Simulation summary

PBEsol+SOC run on intermetallic Fe₄Pt₄Ni [I4/mmm], (100) face, 4.0 Å film finished: work function = 5.0 eV
HSE06 run on intermetallic Ti₂WRu [P4/mmm], (110) face, 8.7 Å film finished: work function = 4.7 eV